Calculated properties

Formula; Space group; System; Functional; Result
FrAsSe3; P21, #4; neutral Se_{As} center, calculated in a cell of 30 atoms; HSE06; "calculated HOMO-LUMO gap 0.988 eV; total magnetization of the cell 1 μ_B; largest on-site spin moment 0.232 μ_B"
barium indium phosphide BaInP; Pnma, #62; (100) slab, slab thickness = 7.6 Å; SG4; calculated energy band gap 0.00 eV
Ti-Zn-Al compound Ti4ZnAl11; P4mm, #99; Ga_{Al} center (site 6 of 7), Ga doping level: 9.09%; r2SCAN+SOC; near-Fermi-level density of states (DOS, window half-width ≈ 0.4 eV) 0.329 states/eV per atom
Cu2Sb2Se5; C2/m, #12; -; HSE06+D3(BJ); calculated energy band gap 0.00 eV